DFT results

PBEsol predicts that C$_{2}$SiW [Pmn2$_{1}$] has a mean atomic volume of 11.5 Å^3/atom. MACE-MPA-0 (machine-learned potential) predicts that MnP-type PtSi (100) (5.7 Å thick film) has a surface energy γ of 1.42 J/m². r2SCAN predicts that Hf$_{2}$NbO$_{16}$TaTi$_{4}$ [Imm2] (remark: doubtful: it includes the strain energy of another functional's geometry) has an E$_{mix}$ (ref. HfNbTi$_{2}$O$_{8}$ and HfTaTi$_{2}$O$_{8}$, both Cmm2) of -4.900 meV per atom. PBE+D3(BJ) predicts that tellurium at the sulfur position (next to 3 Pt) in PtS$_{2}$Se$_{2}$Sn [P3m1] (1-in-8 replacement) has a unit cell dimension a of 3.751 Å and an average nearest-neighbor distance at the 3-coordinate dopant site of 2.659 Å.